DFT results

| Compound | Space group | Case | Method | Formation energy [eV] |
|---|---|---|---|---|
| ZrIrAs (zirconium iridium arsenide) | Imm2 | neutral vacancy on the Zr sublattice (VZr) (16-fold site), 24-atom supercell, referenced to the pure elements | MACE-MPA-0 (machine-learned potential) | 3.56 |
| KLa2TaO6 | R3 | neutral O vacancy (4-fold site), 30-atom cell, from the pure elements | r2SCAN+D3(BJ) | 6.59 |